First-principles data

When the aluminum–vacancy complex (Al_Zn–V_In) in InGaZnO₄ (No. 10) (cation-ordered supercell, global-minimum configuration found per charge state) is calculated with r2SCAN (remark: not checked against measurements), the lowest eigenvalue of the elastic dipole tensor in charge state -2, with the Fermi level at the VBM (positive for lattice expansion) is -8.5 eV, the intermediate principal double-force moment of the defect (elastic dipole, positive = expansive), charge -2, Fermi level at the top of the valence band is -5.0 eV and the P_max(q = -2, E_F = E_VBM), largest eigenvalue of the elastic dipole tensor (positive = expansion) is -4.8 eV.